First-principles data

SrSc2SiO6 in P21/c by DFT-r2SCAN -> formation enthalpy -3.52 eV per atom
FeTiAsSe2 in P63/mmc by r2SCAN+rVV10 -> site magnetic moment (max.) 1.26 μB, magnetisation μ0M 0.23 T, absolute DOS spin polarization at EF 41 %, energetic preference for ferromagnetism over the lowest-lying alternative ordering 10 meV per magnetic atom